According to PBEsol, Ga₄PAsSb₂ [No. 25] (-1.5% strain applied along the [010] axis) has a wavenumber of the lowest-lying optical phonon at the Brillouin zone centre (negative if imaginary) of 52.31 cm⁻¹.

At the PBEsol level, Hg₅S₄Se [No. 82] shows a wavenumber of the lowest-lying optical phonon at the Brillouin zone centre (negative if imaginary) of 25.89 cm⁻¹, a Tr(κL)/3 at 300 K of 1.096 W/(m·K), a κL (⊥ c, 300 K) of 1.134 W/(m·K), a c-axis κ_lat at 300 K of 1.020 W/(m·K) and an isotopically pure lattice thermal conductivity κ_pure at 300 K, averaged over x, y and z of 1.098 W/(m·K).

According to PET-MAD-S 1.6 (machine-learned potential), Zn₂Mg₃STe₄ [No. 8] (lattice parameters set to Cd₃Zn₂STe₄ values) has a wavenumber of the lowest-lying optical phonon at the Brillouin zone centre (negative if imaginary) of 45.25 cm⁻¹.

According to SevenNet-0 (machine-learned potential), Pt₃Mg₂As [No. 166] has a wavenumber of the lowest-lying optical phonon at the Brillouin zone centre (negative if imaginary) of -26.99 cm⁻¹.

At the PET-OMat-S (machine-learned potential) level, Zn₂Hg₂CdSe₅ [No. 119] (-1% (001) biaxial strain) shows a wavenumber of the lowest-lying optical phonon at the Brillouin zone centre (negative if imaginary) of 22.35 cm⁻¹.

At the r²SCAN+D3(BJ) level, 3R-molybdenum(IV) sulfide [No. 160] shows a wavenumber of the lowest-lying optical phonon at the Brillouin zone centre (negative if imaginary) of 289.4 cm⁻¹.

According to N12, AgCdSeF [P4/nmm] has a wavenumber of the lowest-lying optical phonon at the Brillouin zone centre (negative if imaginary) of 27.95 cm⁻¹.

According to PBEsol, FeLa₂KO₆ [No. 148] has a wavenumber of the lowest-lying optical phonon at the Brillouin zone centre (negative if imaginary) of 125.5 cm⁻¹.

At the PET-OMAD-S (machine-learned potential) level, RuLuRbH₆ [No. 216] shows a wavenumber of the lowest-lying optical phonon at the Brillouin zone centre (negative if imaginary) of -223.8 cm⁻¹.

At the SevenNet-l3i5 (machine-learned potential) level, Na2InBiCl6 [R3] shows a wavenumber of the lowest-lying optical phonon at the Brillouin zone centre (negative if imaginary) of 37.89 cm⁻¹.

According to r²SCAN, MnRb₂Cl₅Br [No. 107] has a wavenumber of the lowest-lying optical phonon at the Brillouin zone centre (negative if imaginary) of 43.75 cm⁻¹.

At the r²SCAN level, TiLi₂RbCsSe₄ [No. 3] shows a wavenumber of the lowest-lying optical phonon at the Brillouin zone centre (negative if imaginary) of 23.21 cm⁻¹.